DFT results

[r2SCAN+rVV10] clean W(110) surface, reaction Hf(NMe2)4 → Hf(NMe2)3* + NMe2* (Hf(NMe2)4 = tetrakis(dimethylamido)hafnium) at a full inhibitor layer of butanethiol (bound by BuSH → C4H9* + S* + ½ H2; 2.7 per nm²), 1.48 nm² cell (remark: not checked against measurements; the inhibitors move aside, over an unknown barrier): transition-state energy (relative to the separated reactants) = 0.86 eV, activation barrier (from the adsorbed state) = 1.76 eV, shift of the transition-state energy by the inhibitor (inhibited less uninhibited surface, each at its best site) = 4.44 eV, reaction energy (from the separated reactants to the adsorbed products) = -0.58 eV
[ωB97M-V//r2SCAN+rVV10] Si(100)-(2×1), with one H on each dimer atom, reaction [C4H9O3P]H* + HfCl4 → [C4H9O3P]HfCl3* + HCl at a full inhibitor layer of butylphosphonic acid (bound by BuPO3H2 + H* → PC4H10O3* + H2; 5.1 per nm²), less one molecule per cell,, 1.18 nm² cell (remark: not checked against measurements; from a constrained structure, not a true saddle; the products lie above the transition state): transition-state energy (relative to the separated reactants) = -0.21 eV